DFT results

CaMgPd2Si2 (P-3m1), on the lattice of CaMgPd2Ga2
functional: DFT (r2SCAN)
density of states N(E) averaged over approximately E<sub>F</sub> ± 0.2 eV: 0.401 states/eV per atom
Drude ħω_p (rms average over x, y and z): 5.385 eV
Drude ħω_p (ab-plane component): 6.303 eV
bare c-axis plasma frequency ω<sub>p</sub>,c: 2.748 eV
bulk resistivity × MFP, directional mean: 12.99 10⁻¹⁶ Ω m²
basal-plane ρλ: 9.813 10⁻¹⁶ Ω m²

La<sub>2</sub>LiSi<sub>2</sub>Zn (P-6m2, No. 187), on the lattice of La2CuZnSi2
functional: OFR2
density of states N(E) averaged over approximately E<sub>F</sub> ± 0.2 eV: 0.705 states/eV per atom